BiInSb2Te6 [C2], Imm2 order with 42% unlike pairs by r²SCAN => density of states within about 0.4 eV of the Fermi level 0.413 states/eV per atom
Ti<sub>4</sub>NbW<sub>3</sub>Cu<sub>4</sub> [P-1], at 2.5 GPa by PBEsol => density of states within about 0.4 eV of the Fermi level 0.656 states/eV per atom
ZrNb<sub>3</sub>Se<sub>8</sub> [R-3m] by r2SCAN+rVV10 => density of states within about 0.4 eV of the Fermi level 0.510 states/eV per atom
Nb3VTe8 [P-6m2] by rVV10 => density of states within about 0.4 eV of the Fermi level 0.770 states/eV per atom, spin polarisation near the Fermi level 0.31 %, shear modulus (Hill average) 21.19 GPa, Young's modulus (Hill average) 53.57 GPa, elastic constant C11 88.39 GPa, elastic constant C12 26.14 GPa
ordered WReS<sub>2.5</sub>Te<sub>1.5</sub> [P3m1], (0001) in-plane biaxial strain of +2% by LDA => density of states within about 0.4 eV of the Fermi level 0.416 states/eV per atom
UB12 [Fm-3m] by r2SCAN+D3(BJ) => density of states within about 0.4 eV of the Fermi level 0.264 states/eV per atom
UPd2Ge2 [I4/mmm] by PBEsol+SOC => density of states within about 0.4 eV of the Fermi level 1.464 states/eV per atom, largest spin moment on one atom 1.757 μB, largest orbital moment on one atom, in size 2.689 μB; vs observed: ordered moment 2 μB (ThCr2Si2 type, for U)
Ti<sub>4</sub>CoAg<sub>8</sub>Al<sub>3</sub> [P4/mmm], at 8 GPa by r²SCAN => density of states within about 0.4 eV of the Fermi level 0.519 states/eV per atom, spin polarisation near the Fermi level 6.89 %, largest spin moment on one atom 1.941 μB
PuPt<sub>5</sub> [R3m] by rVV10 => density of states within about 0.4 eV of the Fermi level 1.403 states/eV per atom, largest spin moment on one atom 4.382 μB
SrIr<sub>2</sub>In<sub>9</sub> [P6/mmm], (11-20) in-plane biaxial strain of -1.2% by r²SCAN => density of states within about 0.4 eV of the Fermi level 0.254 states/eV per atom, energy relative to the unstrained cell 2.453 meV/atom, mean in-plane stress, positive in tension -1.301 GPa
ordered Ta<sub>0.5</sub>Nb<sub>0.5</sub>N [Pm], Pm site ordering, fraction of unlike pairs = 42% by HSE06 => density of states within about 0.4 eV of the Fermi level 0.090 states/eV per atom
YTaN<sub>2</sub> [P3m1], P3m1 site ordering, fraction of unlike pairs = 12% by PBEsol => density of states within about 0.4 eV of the Fermi level 0.293 states/eV per atom, energy relative to the P63/mmc order 253.5 meV/atom
Au<sub>2</sub>SnBi [P-6m2], P-6m2 site ordering, fraction of unlike pairs = 50% by LDA => density of states within about 0.4 eV of the Fermi level 0.413 states/eV per atom
Ni<sub>2</sub>Pd<sub>2</sub>Au<sub>3</sub>In<sub>2</sub> [P-1], P-1 site ordering, fraction of unlike pairs = 57% by PBEsol => density of states within about 0.4 eV of the Fermi level 0.514 states/eV per atom, energy relative to the Cm order -4.034 meV/atom
CoNiAgSb<sub>4</sub> [C2/m], (010) in-plane biaxial strain of +1% by r2SCAN+SOC => density of states within about 0.4 eV of the Fermi level 0.519 states/eV per atom
HfMn2Al5 [I4/mmm] by r²SCAN => density of states within about 0.4 eV of the Fermi level 0.362 states/eV per atom, largest spin moment on one atom 2.573 μB